Compound, Space group, System, Theory, DOS within ~0.2 eV of E_F [states/eV per atom]
Li4NiPdAs4, "C2/m, No. 12", "(1 0 0)-oriented surface, film thickness 6.3 Å", r2SCAN, 0.191